Formula, Space group, System, Theory, Remark, Formation energy [eV]
Mo3S4Se2, -, "neutral S vacancy defect (Vac_S) (site 2 of 4) in a sheet, 27-atom cell, from the pure elements", MACE-MPA-0 (machine-learned potential), -, 2.50
YPtBi, F-43m, "neutral Bi interstitial, 24-atom cell, from the pure elements", PET-OMat-S (machine-learned potential), -, 3.60
NbWS3Se, "P3m1, trigonal", "neutral W self-interstitial (W_i), under +2% of biaxial strain in the (0001) plane, 24-atom cell, from the pure elements", SevenNet-0 (machine-learned potential), doubtful: it includes the strain energy of another functional's geometry, -0.03
ordered In0.5Al0.5Sb, "P3m1, trigonal", "neutral In-on-Sb antisite defect (In_Sb) (next to 3 Al and 1 In), 36-atom cell, from the pure elements", LDA, doubtful: it includes the strain energy of another functional's geometry, 1.75
graphite (C), "P63/mmc, hexagonal", "neutral single vacancy (Vac_C) (site 1 of 2), 36-atom cell, from the pure elements", MACE-MPA-0 (machine-learned potential), doubtful: it includes the strain energy of another functional's geometry, 7.11
ordered Ga0.5Al0.5As, "P3m1, trigonal", "neutral Ga-on-As antisite defect (Ga_As) (site 6 of 8), 48-atom cell, from the pure elements", MACE-MPA-0 (machine-learned potential), -, 1.53
inverse perovskite Sc3AlN, -, "neutral N vacancy defect (Vac_N), 40-atom cell, from the pure elements", PBE, doubtful: it includes the strain energy of another functional's geometry, 5.22
ordered Ga0.75Al0.25P0.75As0.25, "P3m1, trigonal", "neutral Al vacancy defect (Vac_Al), 32-atom cell, from the pure elements", PBEsol, doubtful, 4.46
HfZr3N4, I4/mmm, "neutral C interstitial, 32-atom cell, from the pure elements", PBE, -, 4.17
ordered Sn0.5Ge0.25Si0.25, "R3m, rhombohedral", "neutral Sn-on-Ge antisite defect (Sn_Ge), 28-atom cell, from the pure elements", MACE-MPA-0 (machine-learned potential), -, 0.24
NiAl, "R-3m, rhombohedral", "neutral Ni-on-Al antisite defect (Ni_Al), 32-atom cell, Ni-rich", r2SCAN, -, -0.35
PtPd2Ni3Si3, "Amm2, orthorhombic", "neutral Ni vacancy defect (Vac_Ni) (site 1 of 2), 36-atom cell, from the pure elements", MACE-MPA-0 (machine-learned potential), -, 1.16
alpha-cristobalite SiO2, P43212, "neutral O vacancy, 24-atom cell, Si-rich", PBEsol, -, 0.88
CdZn5S3Te3, "P3m1, trigonal", "neutral Te vacancy defect (Vac_Te) (next to 4 Zn), 36-atom cell, from the pure elements", vdW-DF-cx, doubtful: it includes the strain energy of another functional's geometry, 2.05
ordered Mg0.75Cd0.125Zn0.125O, "P2/m, monoclinic", "neutral H interstitial defect (H_i), 32-atom cell, from the pure elements", r2SCAN, -, 2.57
NbWSi4, Cmmm, "neutral Nb-on-W antisite, 36-atom cell, from the pure elements", PET-OMat-S (machine-learned potential), -, -0.22
NbW2Mo2C5, "P3m1, trigonal", "neutral W-on-Nb antisite defect (W_Nb), 40-atom cell, from the pure elements", PET-MAD-S 1.6 (machine-learned potential), -, 0.45
ordered Ga0.75Al0.25As, "P3m1, trigonal", "neutral Ga-on-Al antisite defect (Ga_Al), 32-atom cell, from the pure elements", PBEsol, doubtful, 0.26
PbSiGe2, "Pmn21, orthorhombic", "neutral Pb vacancy defect (Vac_Pb), 32-atom cell, from the pure elements", PBE, -, 1.32
ordered W0.5Mo0.5N, "P3m1, trigonal", "neutral C interstitial defect (C_i), 36-atom cell, from the pure elements", PBEsol, doubtful, 0.97
CrF3, R-3c, "neutral Cr interstitial, 32-atom cell, F-rich", PBE, -, 13.04
HfZr2S6, "P-3m1, trigonal", "neutral Hf vacancy defect (Vac_Hf), 36-atom cell, from the pure elements", PET-OMat-S (machine-learned potential), -, 2.80
KNaSb2O6, R3, "neutral Sb vacancy (site 1 of 2), 30-atom cell, from the pure elements", PET-OMat-S (machine-learned potential), -, 12.25
Fe2PtNi, "Cmmm, orthorhombic", "neutral Fe vacancy defect (Vac_Fe), 32-atom cell, from the pure elements", PBEsol, -, 1.84
Hg8S3Se3Te2, P3m1, "neutral Hg vacancy (site 8 of 8), 48-atom cell, from the pure elements", PBEsol, doubtful: it includes the strain energy of another functional's geometry, 1.63
ReSTe, I-4m2, "neutral S vacancy, 24-atom cell, from the pure elements", PET-OMat-S (machine-learned potential), -, 3.20
NbVN2, "P-6, hexagonal", "neutral vanadium vacancy defect (Va_V) (site 3 of 3), 36-atom cell, from the pure elements", SevenNet-0 (machine-learned potential), -, 3.05
Ta2PdS6, "C2/m, monoclinic", "neutral Pd self-interstitial (Pd_i), 27-atom cell, from the pure elements", rev-vdW-DF2, -, 0.15
Hf3Ge2, "P4/mbm, tetragonal", "neutral Hf vacancy defect (Vac_Hf) (6-fold site), 30-atom cell, Hf-rich", PET-OMat-S (machine-learned potential), -, 3.07
TaMo2ReS8, "Pmm2, orthorhombic", "neutral Re self-interstitial (Re_i), 24-atom cell, from the pure elements", r2SCAN, doubtful: it includes the strain energy of another functional's geometry, 4.54
LaPt4In, "F-43m, cubic", "neutral In-on-Pt antisite defect (In_Pt), 24-atom cell, from the pure elements", PBEsol, -, 0.82
ordered BiSbSe0.5Te2.5, "Cm, monoclinic", "neutral Bi-on-Sb antisite defect (Bi_Sb) (next to 6 Te), 30-atom cell, from the pure elements", LDA, doubtful: it includes the strain energy of another functional's geometry, -0.24